1. Ta5N6 (space group P63/mcm), C trapped at a vacancy of Ta, the lowest of the inequivalent Ta sites, C next to 1 N, host N/Ta displaced off the lattice sites, including the vacancy's formation, C taken from CH4 with release of H2, removed Ta referred to the pure element: DFT (r2SCAN) (remark: not checked against measurements; the real crystal is probably full of vacancies, unlike this ideal one; a site further from the vacancy may bind it more) solution energy (without zero-point energy) 5.14 eV, solution energy (with zero-point energy) 4.62 eV
2. tetragonal Nb4N3 (space group I4/mmm), Nb-site Sn, most stable of the symmetry-inequivalent sites, chemical-potential limits from the pure elements or the onset of spontaneous vacancies, other compounds neglected: optB86b-vdW on r2SCAN geometries (remark: not checked against measurements) solution energy (Nb-rich, Sn from bulk Sn) 4.28 eV, solution energy (N-rich, Sn from bulk Sn) 2.27 eV
3. TiAl (space group P4/mmm), Br trapped at a vacancy of Ti, Br next to 4 Ti and 8 Al, including the vacancy's formation, Br taken from HBr with release of H2, removed Ti referred to the pure element: PBEsol on rescaled r2SCAN geometries (remark: not checked against measurements; run without spin, though r2SCAN would give the crystal moments) solution energy (without zero-point energy) 2.20 eV, solution energy (with zero-point energy from r2SCAN) 2.19 eV
4. VSi2 (space group P6222), F trapped at a vacancy of V, F next to 3 Si, including the vacancy's formation, F taken from F2 gas, removed V referred to the pure element: r2SCAN+rVV10 on rescaled r2SCAN geometries (remark: not checked against measurements) solution energy (without zero-point energy) 1.98 eV, solution energy (with zero-point energy from r2SCAN) 2.00 eV
5. tetragonal Ti2N (space group P4_2/mnm), Ti-site Sb, chemical potentials bounded by the elemental phases or spontaneous vacancy formation, competing compounds not considered: optB86b-vdW on r2SCAN geometries (remark: not checked against measurements; may not be converged with the cell's size) solution energy (Ti-rich, Sb from bulk Sb) 4.33 eV, solution energy (N-rich, Sb from bulk Sb) 2.15 eV
6. cubic Ni3Si (space group Pm-3m), interstitial I atom, most stable site, I takes a site of Si and pushes that atom out, I next to 12 Ni, host Ni/Si displaced off the lattice sites, I taken from HI with release of H2: DFT (r2SCAN) (remark: not checked against measurements; the lowest interstitial has a host atom off its site, which may take a high barrier to reach; the whole cell distorts with the interstitial, so it may depend much on the cell's size; the small cell strains the interstitial, raising its energy) solution energy (without zero-point energy) 7.97 eV, solution energy (with zero-point energy) 7.99 eV
7. orthorhombic TiSi2 (space group Cmcm), interstitial Ar atom, ground-state site, Ar next to 2 Ti and 7 Si, Si displaced from lattice positions, reference Ar(g): DFT (r2SCAN) (remark: not checked against measurements; the lowest interstitial has a host atom off its site, which may take a high barrier to reach; the small cell strains the interstitial, raising its energy) solution energy (without zero-point energy) 10.79 eV, solution energy (with zero-point energy) 10.84 eV
8. NbB2 (space group P6/mmm), Hf on Nb's site: RPBE on r2SCAN geometries (remark: not checked against measurements) solution energy (against bulk Hf and bulk Nb) -0.76 eV
9. cubic Mo3Si (space group Pm-3n), Si-site Hf: PBEsol on r2SCAN geometries (remark: not checked against measurements) solution energy (against bulk Hf and bulk Si) 2.38 eV
10. orthorhombic Ni2Si (space group Pnma), bound S–vacancy pair, with the vacancy on the Ni site,, lowest of the inequivalent Ni sites, S coordinated by 8 Ni, one Si atom relocated from its own site to an Ni site, vacancy formation included, S from H2S releasing H2, removed Ni referenced to the pure element: r2SCAN+rVV10 on rescaled r2SCAN geometries (remark: not checked against measurements) solution energy (without zero-point energy) 3.26 eV, solution energy (with zero-point energy from r2SCAN) 3.18 eV
11. RuTi (space group Pm-3m), Sb on Ti's site: PBEsol on r2SCAN geometries (remark: not checked against measurements) solution energy (against bulk Sb and bulk Ti) 1.04 eV
12. Al (space group Fm-3m), He trapped at a vacancy, He next to 12 Al, including the vacancy's formation, He taken from He gas: DFT (r2SCAN) (remark: not checked against measurements) solution energy (without zero-point energy) 1.92 eV, solution energy (with zero-point energy) 1.99 eV
13. tetragonal Ti2CN (space group I4_1/amd), C-site In, ordered alloy: DFT (r2SCAN) (remark: not checked against measurements) solution energy (against bulk In and diamond) 8.88 eV
14. hexagonal Ti5Si3 (space group P6_3/mcm), interstitial Cr atom: DFT (r2SCAN) (remark: not checked against measurements) solution energy (against bulk Cr) 2.50 eV
15. amorphous-phase GeS2, one CH4 molecule, energetically preferred site in one glass model, centered 3.81 Å from the nearest atom of the unperturbed network, closest approach H–S at 3.12 Å: PBE0-D3(BJ) on r2SCAN+rVV10 geometries (remark: not checked against measurements; a learned potential made the glass) solution energy (from the free gas, negative if bound) -0.36 eV
16. orthorhombic ZrSi2 (space group Cmcm), Zr-site Nb, chemical potentials bounded by the elemental phases or spontaneous vacancy formation, competing compounds not considered: RPBE on r2SCAN geometries (remark: not checked against measurements) solution energy (Zr-rich, Nb from bulk Nb) 0.70 eV, solution energy (Si-rich, Nb from bulk Nb) -0.96 eV
17. a-SiOₓ (x = 1.5, Si44O66 model), one HF molecule, energetically preferred site in one glass model, centered 2.74 Å from the nearest atom of the unperturbed network, closest approach H–O at 1.75 Å: r2SCAN on r2SCAN+rVV10 geometries (remark: not checked against measurements; the glass is a bond-switching model) solution energy (from the free gas, negative if bound) -0.45 eV
18. hexagonal Re (space group P6_3/mmc), substitutional Sb impurity: optB86b-vdW on r2SCAN geometries (remark: not checked against measurements) solution energy (against bulk Sb) 1.60 eV
19. cubic V (space group Im-3m), interstitial F atom, lowest-energy site, F coordinated by 6 V, F from HF with H2 released: r2SCAN+rVV10 on rescaled r2SCAN geometries (remark: not checked against measurements; run without spin, though r2SCAN would give the crystal moments) solution energy (without zero-point energy) 0.23 eV, solution energy (with zero-point energy from r2SCAN) 0.18 eV
20. cubic ZrC (space group Fm-3m), C-site Mn, chemical potentials bounded by the elemental phases or spontaneous vacancy formation, competing compounds not considered: PBEsol on r2SCAN geometries (remark: not checked against measurements) solution energy (Zr-rich, Mn from bulk Mn) 4.97 eV, solution energy (C-rich, Mn from bulk Mn) 5.94 eV
21. hexagonal NbSi2 (space group P6_222), Nb-site Pt, chemical potentials bounded by the elemental phases or spontaneous vacancy formation, competing compounds not considered: DFT (r2SCAN) (remark: not checked against measurements) solution energy (Nb-rich, Pt from bulk Pt) 1.91 eV, solution energy (Si-rich, Pt from bulk Pt) 0.31 eV
22. HfB2 (space group P6/mmm), Ti on Hf's site, rich limits set by the pure elements or spontaneous vacancies, ignoring other compounds: DFT (r2SCAN) (remark: not checked against measurements; may not be converged with the cell's size) solution energy (Hf-rich, Ti from bulk Ti) 0.11 eV, solution energy (B-rich, Ti from bulk Ti) -3.10 eV
23. Nb2N (space group P-31m), Zn on Nb's site, rich limits set by the pure elements or spontaneous vacancies, ignoring other compounds: DFT (r2SCAN) (remark: not checked against measurements) solution energy (Nb-rich, Zn from bulk Zn) 2.27 eV, solution energy (N-rich, Zn from bulk Zn) 0.69 eV
24. Na atom dissolved interstitially in amorphous Ni50Zr50, largest-void insertion with ionic relaxation, mean of the per-site values: PBEsol on r2SCAN geometries (remark: not checked against measurements; a learned potential made the glass) solution energy (against bulk Na) 2.22 eV
25. cubic NiSi2 (space group Fm-3m), Ni-site Nb: optB86b-vdW on r2SCAN geometries (remark: not checked against measurements) solution energy (against bulk Nb and bulk Ni) 2.65 eV
26. orthorhombic MoN (space group Pnma), Mo-site Be, chemical potentials bounded by the elemental phases or spontaneous vacancy formation, competing compounds not considered: DFT (r2SCAN) (remark: not checked against measurements; the perfect host can distort, which makes this less sure) solution energy (Mo-rich, Be from bulk Be) 0.43 eV, solution energy (N-rich, Be from bulk Be) -0.60 eV
27. tetragonal Mo2N (space group I4_1/amd), N-site Pt: RPBE on r2SCAN geometries (remark: not checked against measurements; the host's order may not be its lowest; the perfect host can distort, which makes this less sure) solution energy (against bulk Pt and N2) 5.11 eV
28. hexagonal ZrB2 (space group P6/mmm), B-site Cd: DFT (r2SCAN) (remark: not checked against measurements; may not be converged with the cell's size) solution energy (against bulk Cd and bulk B) 6.34 eV
29. Mo3Al (space group Pm-3n), Nb on Mo's site: optB86b-vdW on r2SCAN geometries (remark: not checked against measurements) solution energy (against bulk Nb and bulk Mo) -0.15 eV
30. tetragonal Ru2Al3 (space group I4/mmm), interstitial B atom, lowest-energy site, B coordinated by 2 Al and 4 Ru, B from B2H6 with H2 as by-product: r2SCAN+rVV10 on rescaled r2SCAN geometries (remark: not checked against measurements) solution energy (without zero-point energy) 1.05 eV, solution energy (with zero-point energy from r2SCAN) 0.74 eV
31. TiC (space group Fm-3m), In on C's site, rich limits set by the pure elements or spontaneous vacancies, ignoring other compounds: optB86b-vdW on r2SCAN geometries (remark: not checked against measurements) solution energy (Ti-rich, In from bulk In) 5.23 eV, solution energy (C-rich, In from bulk In) 6.09 eV
32. hexagonal WC (space group P-6m2), bound P–vacancy pair, with the vacancy on the W site,, P coordinated by 3 C and 1 W, vacancy formation energy included, P referenced to P2 gas and removed W to elemental W: DFT (r2SCAN) (remark: not checked against measurements) solution energy (without zero-point energy) 4.73 eV, solution energy (with zero-point energy) 4.76 eV